First-principles data

Q: What does r²SCAN+SOC give for β-manganese pyrovanadate [C2/m, no. 12] ((001) in-plane biaxial strain of -2.4%, no out-of-plane cell relaxation)?
A: The total magnetic moment per atom is 0.91 μB per atom.

Task: estimate the r²SCAN+D3(BJ) result for S5 Se1 V3 [P3m1, no. 156].
Answer: total magnetic moment per atom 0.32 μB per atom

Q: What does HSE06 give for B2 MnPd [Pm-3m] (-3% biaxial strain in the (111) plane) (remark: not the ground state)?
A: The total magnetic moment per atom is 2.42 μB per atom.

Task: estimate the LDA result for VRuCoNi intermetallic [Pmmm, no. 47] (same cell size and shape as VRuCoPt).
Answer: total magnetic moment per atom 0.20 μB per atom